compound, symmetry, functional, remark, result
Rb2AgCrSe4, Fddd, r²SCAN+rVV10, -, "plasma energy ħω_p 1.00 eV; √⟨v_F²⟩ 1.58 ×10⁵ m/s; ρ_0 × λ 82.1 ×10⁻¹⁶ Ω m²; plasma frequency along the direction where it is lowest 0.28 eV; ω_p,max 1.44 eV; product of bulk resistivity and mean free path (ρ_0λ) along the optimal axis 39.9 ×10⁻¹⁶ Ω m²"
La2Pd4AgZn3, P-4m2, r2SCAN, -, colour parameter L* 77; CIELAB red-green coordinate a* 6; colour coordinate b* 4; CIELAB chroma C* 7
Cl2IKMn, P2_1/m, r²SCAN+U+rVV10, -, largest magnetic moment from the spin density integrated over an atomic sphere 4.33 Bohr magnetons
O4PdV, I4_1md, r2SCAN, -, palladium 4d density of states at the Fermi energy per eV per palladium atom 0.029; vanadium 3d density of states at the Fermi energy per eV per vanadium atom 0.097; oxygen 2p density of states at the Fermi energy per eV per oxygen atom 0.009
Cl8K2Mn3, R-3m, r²SCAN+U+rVV10, -, magnetic moment at the Mn site 4.50 Bohr magnetons
Al8CoHf2, P4/mmm, r2SCAN, -, stiffness matrix element C11 233 GPa; stiffness matrix element C12 56.5 GPa; stiffness matrix element C13 65.1 GPa; stiffness matrix element C33 240 GPa; stiffness matrix element C44 78.4 GPa; stiffness matrix element C66 77.6 GPa
CaIr2La4, Ima2, r2SCAN, -, shortest La–Ir distance 2.71 Å; shortest Ca–Ir distance 3.09 Å
HfMo7, Im-3m, r2SCAN, -, interband imaginary permittivity ε″ at 3 eV 22; interband imaginary permittivity ε″ at 5 eV 14
LaO2Sb2UZn2, P4mm, r2SCAN, -, net spin moment 0.00 μB per atom
H3O19SV3Zn7, P6_3mc, r²SCAN shifted to the HSE06 gap, -, zero-frequency electronic refractive index 1.94; high-frequency relative permittivity 3.78; optical constant n at 589 nm 1.99; birefringence in the long-wavelength limit 0.012; birefringence at 589 nm 0.015; Abbe value 27
As4Fe2HfPd2Zr2, Pm, r2SCAN, -, stiffness matrix element C44 60.9 GPa; stiffness matrix element C55 54.5 GPa; stiffness matrix element C66 81.8 GPa; stiffness matrix element C15 -1.5 GPa; stiffness matrix element C25 -4.2 GPa; stiffness matrix element C35 -10.2 GPa
DyRb3Te6Tm2, C2/m, r²SCAN+rVV10 shifted to the HSE06 gap, 4f levels left out, computed energy difference ΔE (absorption onset minus band gap) 1.01 eV; threshold energy for direct absorption of 10 per micrometer 3.04 eV; α at 589 nm (direct transitions only) 0.00 per μm; ideal solar cell efficiency for a 0.5 μm thick absorber with direct absorption only 3.0 %